Simulation summary

Task: estimate the r2SCAN result for Zr3TlIn2 intermetallic (P4/mmm, tetragonal).
Answer: mean interband ε2 from 800 to 2500 nm 18

Q: What does r2SCAN give for ordered LaGa0.5Al3.5 (P-4m2, tetragonal)?
A: The mean interband ε2 from 800 to 2500 nm is 48.

Q: What does r2SCAN give for Sr2Cu5Au12 (R-3m)?
A: The mean interband ε2 from 800 to 2500 nm is 34.

Task: estimate the r²SCAN+rVV10 result for ThSbTe (P4/nmm, tetragonal).
Answer: mean interband ε2 from 800 to 2500 nm 7.3

Task: estimate the r2SCAN result for Cu2AuZn2 intermetallic (C2/m, monoclinic).
Answer: mean interband ε2 from 800 to 2500 nm 29

Task: estimate the r2SCAN result for Zn2Ga5 (R-3m).
Answer: mean interband ε2 from 800 to 2500 nm 73

Task: estimate the r2SCAN result for ScPtIn intermetallic (Pnma, orthorhombic).
Answer: mean interband ε2 from 800 to 2500 nm 37

Q: What does r²SCAN+rVV10 give for Ag2SbSeS2 (Cmc21)?
A: The mean interband ε2 from 800 to 2500 nm is 4.5.

Task: estimate the r2SCAN result for La2YSn intermetallic (P4/mmm, tetragonal).
Answer: mean interband ε2 from 800 to 2500 nm 40

Task: estimate the r2SCAN result for Ta2V3Mn intermetallic (R-3m, rhombohedral).
Answer: mean interband ε2 from 800 to 2500 nm 33

Task: estimate the r2SCAN result for the calcium cobalt ruthenium silicide Ca2CoRu3Si4 (P-4m2, tetragonal).
Answer: mean interband ε2 from 800 to 2500 nm 29

Q: What does r2SCAN give for ScNb2Si2 (P4/mbm)?
A: The mean interband ε2 from 800 to 2500 nm is 19.

Q: What does r2SCAN give for Pt5Zn intermetallic (C2/m, monoclinic)?
A: The mean interband ε2 from 800 to 2500 nm is 61.

Q: What does r2SCAN give for Ca2Rh2Sn intermetallic (Immm, orthorhombic)?
A: The mean interband ε2 from 800 to 2500 nm is 19.

Task: estimate the r2SCAN result for the strontium gallium germanide SrGa2Ge2 (P-3m1, trigonal).
Answer: mean interband ε2 from 800 to 2500 nm 5.7

Q: What does r2SCAN give for BaMgGa2 intermetallic (P21/m, monoclinic)?
A: The mean interband ε2 from 800 to 2500 nm is 22.